{"compound": "TiAs (titanium monoarsenide)", "space_group": "P63/mmc, No. 194", "system": "(11-20) surface, 7.3 Å thick film", "method": "PBE", "density of states within about 0.2 eV of the Fermi level [states/eV per atom]": 0.841}
{"compound": "Sc5AlN6", "space_group": "P31m", "method": "PBE", "energy of formation [eV/atom]": -1.68}
{"compound": "In5GaTe2Se4", "space_group": "Cm, No. 8", "system": "isolated sheet, thickness 1 layer", "method": "LDA", "remark": "doubtful", "ionization energy [eV]": 5.64}
{"compound": "kyanite (Al2SiO5)", "space_group": "P-1", "system": "Cd substituting for Al (site 3 of 4), 1 in 8", "method": "PBEsol+D3", "net spin moment of the cell [μB]": 0.998, "largest spin moment on one atom [μB]": 0.220}
{"compound": "LuGaB4", "space_group": "Cmmm, No. 65", "method": "SevenNet-l3i5 (machine-learned potential)", "elastic Debye temperature [K]": 501.4}
{"compound": "In4PSb3", "space_group": "Amm2", "method": "MACE-MPA-0 (machine-learned potential)", "shear modulus (Hill average) [GPa]": 17.86, "Young's modulus (Hill average) [GPa]": 47.21, "highest zone-centre vibration of the computed cell [cm⁻¹]": 270.8, "Poisson's ratio (Hill average)": 0.322, "Vickers hardness (empirical estimate) [GPa]": 2.697, "longitudinal speed of sound in a polycrystal [km/s]": 3.587}
{"compound": "HgZnTe2", "space_group": "R3m, No. 160", "system": "In atom occupying a Hg lattice site (In_Hg) (site 2 of 2), 25% In doping", "method": "PBEsol", "lattice constant a [Å]": 4.452, "lattice constant c [Å]": 44.56, "mean distance from the doped site to its 4 nearest neighbours [Å]": 2.903, "change in volume per atom [%]": 2.036}
{"compound": "InGa5As6", "space_group": "Cm", "system": "(010) surface, 12.4 Å film", "method": "PBE", "surface energy [J/m2]": 0.55}
{"compound": "Ti3AlN4(11-20)", "space_group": "P3m1, No. 156", "system": "4.8 Å thick film", "method": "PBEsol", "work function [eV]": 3.41}
{"compound": "TiWAl6", "space_group": "C2/m, No. 12", "system": "In atom occupying an Al lattice site (In_Al) (next to 8 Al, 2 Ti and 2 W), 1 out of 18", "method": "r2SCAN", "substitution energy [eV]": 1.20}
{"compound": "BaCaHfZrO6", "space_group": "I-4, No. 82", "method": "PBEsol", "volume [Å³/atom]": 13.7}
{"compound": "famatinite Cu3SbS4", "method": "r2SCAN", "density of states within about 0.4 eV of the Fermi level [states/eV per atom]": 0.223}
{"compound": "Co3Cu", "space_group": "C2/m, No. 12", "method": "LAK", "net moment [μB/atom]": 1.36}
{"compound": "Ag (metallic silver)", "system": "(0001) surface slab, approximately 14 Å thick, with Fe on the outermost Ag sites", "method": "LDA", "remark": "doubtful", "largest spin moment on one atom [μB]": 3.023}
{"compound": "TaNbW2Se8", "space_group": "P-6m2, No. 187", "system": "neutral vacant W site (Va_W), cell size N_atoms = 36", "method": "PBE+D3(BJ)", "mean outward shift of the defect site's first shell of neighbours [Å]": 0.014, "largest shift of a host atom [Å]": 0.064}
{"compound": "MoSi2C3", "space_group": "P3m1, No. 156", "system": "neutral C antisite on the Mo site (C_Mo) (site 1 of 2), 48-atom simulation cell, with respect to the elemental phases", "method": "r2SCAN", "defect formation energy [eV]": 2.39}